C on Si's site next to interstitial C in 4H-SiC (space group P63mc) (4H polytype, charge +2, Cs symmetry) was studied in PBEsol at r2SCAN's lattice, where its shortest C–C bond length at the defect equals 1.408 Å.